First-principles data

crystal  symmetry  system  theory  surface energy per unit area [J/m²]
Cs5KTi2O7  P-1  (01-1) facet  DFT-r2SCAN  0.31
Ni2Cu4Ga6Al3  P4/mmm  (109) facet, spin-paired calculation  DFT-r2SCAN  1.17